DFT results

When the reaction C6H6* → cyclo[CCHCHCHCHCH]* + H* on Mo(321) is calculated with r2SCAN+rVV10//rev-vdW-DF2 (remark: not checked against measurements), the reaction energy with each species adsorbed separately is -0.22 eV. We ran r2SCAN+rVV10 on the etch step F2(g) → F (near the surface, with no covalent bond to it) + F (on the site's own Si), with none of the surface's bonds parted, where F isn't free, but shares its unpaired electron with O, 2.1 Å away (the first reaction of F2 near the Si-O back bond of (*O)3SiF) on α-cristobalite SiO2(101) with 4.9 single silanols per nm² (1.63 nm² cell) and found that its zero-point correction to the activation barrier from the adsorbed state is -0.05 eV, its ΔZPE of the transition state relative to the separated reactants is -0.03 eV and its zero-point energy correction to the pre-reaction adsorption energy is 0.02 eV. We ran RPBE on rescaled PBEsol geometries on an isolated [21̄1̄0] wire in vacuum, 0.61 nm in diameter, of cobalt in P6₃/mmc, no. 194 (7 atoms per unit cell) (remark: this method missed its lab check on elements' work functions) and found that its work function Φ is 4.22 eV. We ran HSE06-D3(BJ)//r2SCAN+rVV10 on the reaction O-H* + O-Hf(NEtMe)3* → (O)2Hf(NEtMe)2* + HNEtMe (later ligand exchange; following O-H* + Hf(NEtMe)4 → O-Hf(NEtMe)3* + HNEtMe; the grafted Hf is bonded to two O of the surface) on hydroxylated monoclinic-phase ZrO₂ (1̄11), bridging OH site density 4.5 per nm² (A = 1.33 nm² per surface cell) (remark: r2SCAN+rVV10 missed its lab check on barriers; other bonds change too) and found that its overall energy barrier including desorption (largest rise from any state to a later one) is 1.49 eV. When O at a vacancy trap site in palladium in Fm3̄m, no. 225 (O adjacent to 3 Pd) is calculated with r²SCAN (remark: not checked against measurements; run without spin, though r2SCAN would give the crystal moments), the vacancy trapping energy of interstitial oxygen neglecting zero-point energy (positive when trapping is favorable) is 0.76 eV and the Eb of interstitial O to the vacancy (with ZPE, Eb > 0 for attraction) is 0.78 eV. We ran r²SCAN on an O atom (bonded to 1 In and 2 Ga; 3.48 Å from the defect) at interstitial H (charge +1; as a hydroxyl; nearest metals In at 2.6 Å, In at 2.7 Å, Ga at 2.8 Å, In at 2.8 Å and Ga at 2.9 Å) in amorphous In-Ga oxide (In:Ga = 1:1) (remark: not checked against measurements; a learned potential made the glass; without the cell's charged background, about 0.2 eV higher per unit of positive charge; with the core hole its sign may differ) and found that its initial-state contribution to the O 1s binding energy shift from the average over O atoms in the defect-free film is 0.64 eV and its initial-state chemical shift of the O 1s XPS binding energy from the same atom's defect-free value is 0.12 eV. When a surface Ru atom (bonded to H, 6 Al and 4 Ru, and to S of the adsorbate; 0.1 Å above the adsorbate-free surface's top heavy atom; one of 2 alike) beside reacted H2S (split into S (on Al and Ru) and 2 × H (on Ru)) on clean RuAl(110) slab (surface coverage 1.00 nm⁻²) is calculated with r2SCAN ΔSCF on r2SCAN+rVV10 geometries (remark: its lab check passed, but had no case like this; other products may be lower), the Ru 3d5/2 chemical shift referenced to the substrate's own Ru 3d5/2 line is 0.46 eV, the Ru 3d5/2 XPS shift due to initial-state effects, measured from the substrate's own peak is 0.50 eV and the Ru 3d5/2 XPS shift due to final-state effects, measured from the substrate's own peak is -0.04 eV. When the reaction N-H* + Hf(MeCp)2Me2 → N-Hf(MeCp)2Me* + CH4 (Hf(MeCp)2Me2 = dimethylbis(methylcyclopentadienyl)hafnium) at a full inhibitor layer of acetic acid (bound by AcOH + NH2* → C2H3O2* + NH3; 4.3 per nm²) on amorphous Si₃N₄ surface with 4.3 NH₂ nm⁻² and 4.3 NH nm⁻² (A = 1.16 nm² per cell) is calculated with rev-vdW-DF2//r2SCAN+rVV10 (remark: not checked against measurements; a spectator ligand has slipped on or left its metal; its edge-sharing tetrahedra may be unusually reactive; one patch of a glass that a learned potential made; the slab has a lower form), the reaction energy from the separated reactants to the adsorbed products is 0.55 eV and the reaction energy including product desorption, relative to the separated reactants is 0.23 eV.